Simulation summary

Ti₆SnN₃ [Cmcm, #63], compare: mixture | RPBE | RPBE equilibrium volume 13.46 Å3/atom | ΔE_f (RPBE) -1.080 eV per atom | maximum atomic moment m_max at the RPBE level 0.08 μB
Ni₃Sn₄(001) covered by NbC(100), coincidence cell 2 | r2SCAN+rVV10 | work of separation per unit area 1.71 J m-2 | d_min (film–substrate) 1.94 Å | contact potential difference Φ(NbC) − Φ(Ni₃Sn₄) -0.693 eV
Te₂SO₇(010)/Ca₄Al₆O₁₃(100) heterointerface | r2SCAN+rVV10 with HSE06 band edges | valence-band edge of Te₂SO₇ above that of Ca₄Al₆O₁₃ -2.99 eV | conduction-band edge of Te₂SO₇ above that of Ca₄Al₆O₁₃ -3.76 eV
P4/nmm WO3(001) on Fm-3m HfO2(110) | r2SCAN+rVV10 with HSE06 band edges | valence-band edge of WO₃ above that of HfO₂ -1.48 eV | conduction-band edge of WO₃ above that of HfO₂ -5.25 eV